With DFT-r2SCAN, we obtain for Ba2B2O5 (P2_1/c) a C44 of 18.7 GPa, a C55 of 29.3 GPa, a C66 of 30.0 GPa, a C15 of 11.7 GPa, a C25 of -0.5 GPa and a C35 of 9.3 GPa. Calculations on Y3NiSn3Ge2 (P-62m) with DFT-r2SCAN yield an occupation n_4d per Y atom of 2.1, an occupied Y 4d band centre relative to EF of -2.70 eV, an occupation n_3d per Ni atom of 9.0, an occupied Ni 3d band centre relative to EF of -2.01 eV, an occupation n_5s per Sn atom of 1.4 and an occupied Sn 5s band centre relative to EF of -7.75 eV. With DFT-r2SCAN, we obtain for ErTl3 (Pm-3m) an interband part of Im ε(ω) at a photon energy of 3 eV of 9.5 and an interband part of Im ε(ω) at a photon energy of 5 eV of 5.5. With DFT-r2SCAN, we obtain for ScCoNi2Ga4 (R-3m) a CIELAB lightness L* of 75, an a* (CIELAB colour) of 1, a b* of 3 and a C* value in CIELAB color space of 3. With DFT-r2SCAN, we obtain for TlIn(SeO4)2 (C2/m) a mean Bader charge on thallium atoms of 0.89 e, a mean Bader charge on indium atoms of 2.12 e, a mean Bader charge on selenium atoms of 2.99 e and a mean Bader charge on oxygen atoms of -1.12 e. Calculations on SrPdTe (P6_3/mmc) with r2SCAN+rVV10 yield a mean Bader charge on strontium atoms of 1.45 e, a mean Bader charge on palladium atoms of -0.64 e and a mean Bader charge on tellurium atoms of -0.81 e. With r2SCAN+U, we obtain for Mn3O2F4 (C2) a calculated bandgap energy of 0.00 eV. Calculations on C18H16 (C2/c) with r2SCAN+rVV10 shifted to the HSE06 gap yield a refractive index at 589 nm in a direction 38° from the a axis of 1.88, a nb(589 nm) of 2.14 and a refractive index at 589 nm at 34° to the c axis of 2.21.